Compound & Symmetry & System & Functional & Formation energy per atom [eV atom⁻¹] \\
\hline
TiRu2Al & P4/mmm, #123 & - & PBE & -0.73 \\
Mg2Cu2SnSb & Pmn21, #31 & 2 + 2 superlattice & r2SCAN & -0.27 \\
AlGaCO & R3m, #160 & 4 + 4 superlattice & MACE-MPA-0 (machine-learned potential) & -0.86 \\
TaWMo4 & Cmmm, #65 & 1 + 1 superlattice & r2SCAN & -0.05 \\